Simulation summary

Calculations on Zr₃GeO₈ [I4̄2m] with DFT (r2SCAN) yield a static dielectric constant of 23.1.

Calculations on SrHfSiO₅ [C2/c] with hybrid DFT (HSE06) yield a static dielectric constant of 20.2.

Calculations on Gd2Si2O7 [Pnma] with r²SCAN, with HSE06's ε∞ yield a static dielectric constant of 10.2.

With DFT (r2SCAN), we obtain for Ca₂MgTaO₅F [Pc] a static dielectric constant of 14.7.